Computed values

| formula | case | theory | avg. bond length (stretching bonds) [angstrom] |
|---|---|---|---|
| low-cristobalite SiO$_{2}$(101) (single-silanol coverage: 4.9 nm⁻²) | band of the O-H stretch of weakly hydrogen-bonded OH bonded to Si (the lower in wavenumber of 2 such; one mode per cell) at the reacting site before the step O-H* + Hf(MeCp)2Me(OMe) → O-Hf(MeCp)2Me* + MeOH, cell area 1.6 nm² | rev-vdW-DF2 | 0.981 |